Calculations on the reaction Ru(dmpd)* + H2 → RuH* + Hdmpd on Cu2O(100) with 5.6 bridging OH per nm² (a model of copper's native oxide), carrying the product of O-H* + Ru(dmpd)2 → O-Ru(dmpd)* + Hdmpd (1.43 nm² cell) with HSE06-D3(BJ)//r2SCAN+rVV10 (remark: not checked against measurements; a bond of the adsorbed molecule is much longer than in the gas; a spin crossing wasn't calculated; the precursor's own reaction is doubtful; the reference surface relaxed to a lower form) yield an activation barrier (from the adsorbed state) of 0.22 eV.

With optB88-vdW//r2SCAN+rVV10, we obtain for the reaction [C4H9S]* + MoCl5 → Cl* + [C4H9S]MoCl4 at a full inhibitor layer of butanethiol (bound by BuSH → C4H9S* + ½ H2; 7.0 per nm²), less one molecule per cell, on bare (111) face of rhodium (0.99 nm² cell) (remark: not checked against measurements; a higher saddle may lie on the way; a lower path may exist; from a constrained structure, not a true saddle; its electronic state is in doubt; r2SCAN+rVV10's magnetism here may be an artefact; the adsorbed precursor is ionized, so this holds only at about one per cell; the reference layer relaxed to a lower form; the true top may be higher) an activation barrier (from the adsorbed state) of 3.93 eV.

With HSE06-D3(BJ)//r2SCAN+rVV10, we obtain for the reaction WCl4* + H2 → WHCl3* + HCl on amorphous HfO$_{2}$ slab (OH density 6.7 nm⁻²) after WCl$_{5}$ → WCl$_{4}$(ads) + Cl(ads) (1.19 nm² cell) (remark: not checked against measurements; one patch of a glass that a learned potential made) an activation barrier (from the adsorbed state) of 1.27 eV, a transition-state energy (relative to the separated reactants) of 1.20 eV, a reaction energy (from the separated reactants to the adsorbed products) of 0.85 eV, a reaction energy (from the separated reactants to the separated products) of 1.32 eV and a desorption energy of the gaseous product of 0.48 eV.

With RPBE//r2SCAN+rVV10, we obtain for the reaction Mo(CO)6 → Mo(CO)5* + CO* on bare Si-Co-Si-terminated CoSi$_{2}$(111) surface (1.10 nm² cell) (remark: r2SCAN+rVV10 missed its lab check on barriers; a higher saddle may lie on the way; a lower, reacted state exists; includes a rearrangement of the surface; other bonds change too; the adsorbed molecule has a nearly broken bond) an activation barrier (from the adsorbed state) of 0.17 eV.

Calculations on the reaction Ge-H* + SiHCl3 → Ge-Cl* + SiH2Cl2 on Ge(100)-(2×1), with one H on each dimer atom (1.28 nm² cell) with r2SCAN+rVV10 (remark: this method missed its lab check on barriers) yield an activation barrier (from the adsorbed state) of 1.40 eV and a transition-state energy (relative to the separated reactants) of 1.09 eV.

Calculations on the reaction C8H11O2Si* + H2O → C8H12O3Si + H* at a full inhibitor layer of trimethoxy(phenyl)silane (bound by SiPh(OMe)3 + H* → SiC8H11O2* + CH4O; 2.1 per nm²) on amorphous SiO2 with 4.1 OH per nm² (1.45 nm² cell) with optB88-vdW//r2SCAN+rVV10 (remark: r2SCAN+rVV10 missed its lab check on layers' densities and losses; a higher saddle may lie on the way; one patch of a glass that a learned potential made; the slab has a lower form) yield an activation barrier (from the adsorbed state) of 1.68 eV and a transition-state energy (relative to the separated reactants) of 0.93 eV.

Calculations on the reaction Ru(EtCp)2 → C14H17Ru* + H* (by C-H scission; Ru(EtCp)2 = bis(ethylcyclopentadienyl)ruthenium) on disordered RuO$_{2}$ layer on Ru(0001), with 3.8 OH per nm² (a model of ruthenium's native oxide) (1.57 nm² cell) with RPBE//r2SCAN+rVV10 (remark: r2SCAN+rVV10 missed its lab check on barriers; an approximate top, which may be no true saddle; its electronic state is in doubt; one patch of a glass that a learned potential made) yield an activation barrier (from the adsorbed state) of 0.85 eV and a transition-state energy (relative to the separated reactants) of 1.37 eV.

With HSE06-D3(BJ)//r2SCAN+rVV10, we obtain for the reaction Mo(C6H6)* + H2 → MoH(C6H6)* + H* (with that H on an atom that held the fragment) on amorphous WO3 with 4.1 OH per nm² (a model of tungsten's native oxide), carrying the product of Mo(C6H6)2 → Mo(C6H6)* + C6H6 (1.46 nm² cell) (remark: not checked against measurements; a higher saddle may lie on the way; a lower path may exist; a spin crossing wasn't calculated; its electronic state is in doubt; one patch of a glass that a learned potential made; the precursor's own reaction is doubtful) an activation barrier (from the adsorbed state) of 1.11 eV and a transition-state energy (relative to the separated reactants) of 0.99 eV.